First-principles data

Task: estimate the HSE06 hybrid DFT result for a Sc substitutional on Ta (ScTa) in a-O$_{71.43}$Ta$_{28.57}$ (remark: this method failed its lab check; a learned potential made the glass).
Answer: σ[ε(0/-1)] over sites, level referenced to the VBM 0.44 eV, σ[ε(-1/-2)] over sites, level referenced to the VBM 0.09 eV and σ[ε(0/-2)] over sites, level referenced to the VBM 0.26 eV

Task: estimate the HSE06 hybrid DFT result for a Pd substitutional on Si (PdSi) in a-N$_{57.14}$Si$_{42.86}$ (remark: this method failed its lab check in oxides; a learned potential made the glass).
Answer: σ[ε(0/-1)] over sites, level referenced to the VBM 0.65 eV, σ[ε(-1/-2)] over sites, level referenced to the VBM 0.66 eV, σ[ε(-2/-3)] over sites, level referenced to the VBM 0.62 eV, σ[ε(0/-2)] over sites, level referenced to the VBM 0.46 eV and σ[ε(-1/-3)] over sites, level referenced to the VBM 0.50 eV